Calculated properties

Calculations on La4H3FCl8 in Imm2 with rVV10 (remark: doubtful) yield a reciprocal of the direction-averaged inverse hole effective mass of 4.134 m0.
With WC, we obtain for Ga2Al2BAs5 in R3m (remark: doubtful: the gap is so narrow that the bands may be inverted) a reciprocal of the direction-averaged inverse hole effective mass of 0.106 m0.
With SOGGA, we obtain for SnPb$_4$SeTe$_4$ in R$\bar{3}$m, rhombohedral (remark: doubtful) a reciprocal of the direction-averaged inverse hole effective mass of 0.121 m0.
Calculations on Cd2HgSe2Te in Imm2 with r²SCAN yield a reciprocal of the direction-averaged inverse hole effective mass of 0.107 m0.